Computed values

Q: What does r²SCAN give for Ag2 Mg8 Pd1 (C2/m)?
A: The electronic DOS at the Fermi energy is 0.33 per eV per atom.

Task: estimate the r2SCAN+U result for In1 Ni2 O4 (Fd3̄m).
Answer: electronic DOS at the Fermi energy 0.41 per eV per atom

Q: What does r²SCAN give for Ag2 Cu1 Mg4 (R3̄m)?
A: The electronic DOS at the Fermi energy is 0.29 per eV per atom.

Q: What does r²SCAN give for In3 La2 Rh2 (C2/m)?
A: The electronic DOS at the Fermi energy is 0.61 per eV per atom.

Q: What does r²SCAN give for Cr1 Sc6 Te2 (P6̄2m)?
A: The electronic DOS at the Fermi energy is 0.64 per eV per atom.

Task: estimate the r2SCAN+U result for Li2FeRh3O8 (R-3m).
Answer: electronic DOS at the Fermi energy 0.46 per eV per atom

Task: estimate the r²SCAN result for Sc6TeSe2S3 (C2/m).
Answer: electronic DOS at the Fermi energy 0.47 per eV per atom

Task: estimate the r²SCAN result for Mo1 Nb1 Si1 (P6̄2m).
Answer: electronic DOS at the Fermi energy 0.37 per eV per atom